Formula	Symmetry	Functional	Result
Nb3Mo5	Im-3m, #229	r2SCAN meta-GGA	Nb 4d PDOS per atom integrated over occupied states 4.1; normalized first moment of the occupied Nb 4d projected density of states about EF -2.27 eV; Mo 4d PDOS per atom integrated over occupied states 5.2; normalized first moment of the occupied Mo 4d projected density of states about EF -2.27 eV
La3ZnSn2	Pnma, #62	r2SCAN meta-GGA	La 5d PDOS per atom integrated over occupied states 2.2; normalized first moment of the occupied La 5d projected density of states about EF -1.50 eV; La 4f PDOS per atom integrated over occupied states 0.1; normalized first moment of the occupied La 4f projected density of states about EF -1.14 eV; Zn 3d PDOS per atom integrated over occupied states 9.9; normalized first moment of the occupied Zn 3d projected density of states about EF -7.34 eV
tavorite iron fluorosulfate	C2/c, #15	r2SCAN+U	⟨q_Bader⟩(Fe) 2.12 e; ⟨q_Bader⟩(S) 4.14 e; ⟨q_Bader⟩(O) -1.38 e; ⟨q_Bader⟩(F) -0.73 e
Ru2Rh6Pt	C2/m, #12	r2SCAN meta-GGA	lightness (L*) 92; a* -1; colour coordinate b* 2; chroma C* 2
Ca2Cu3O4Br2	I4/mmm	r2SCAN meta-GGA	effective mass of holes in the a–b plane 0.85 mₑ
SrCaMgSbAs	Cmc2_1, #36	r2SCAN+rVV10	K/μ 1.67; longitudinal wave velocity 4.42 km s⁻¹; transverse speed of sound 2.55 km s⁻¹; average sound velocity 2.83 km s⁻¹; Debye temperature 273 K; κph,min 0.56 W/mK
YCo2Ge4	Pnma, #62	r2SCAN meta-GGA	principal EFG component Vzz at the Y site 3.46 ×10²¹ V/m²; EFG asymmetry parameter η at the Y site 0.50
Cu15Zn4In	P4/mmm, #123	r2SCAN meta-GGA	calculated bandgap 0.00 eV
C9H18AgClN6S3	R3c, #161	r2SCAN+rVV10	principal EFG component Vzz at the Ag site 8.06 ×10²¹ V/m²; EFG asymmetry parameter η at the Ag site 0.00; principal EFG component Vzz at the S site 20.9 ×10²¹ V/m²; EFG asymmetry parameter η at the S site 0.35; magnitude of CQ(S) 35.1 MHz; position of the highest-frequency peak in the sulfur NQR spectrum 17.9 MHz
Nb2CuP	P21/m	r2SCAN meta-GGA	ΔEf -0.63 eV per atom
Ba4RhIn	C2/c, #15	r2SCAN meta-GGA	⟨q_Bader⟩(Ba) 0.90 e; ⟨q_Bader⟩(Rh) -1.57 e; ⟨q_Bader⟩(In) -2.05 e
potassium hexafluoroplatinate(V)	R-3, #148	r2SCAN meta-GGA	minimum Pt–F interatomic distance 1.90 angstrom; minimum K–F interatomic distance 2.83 angstrom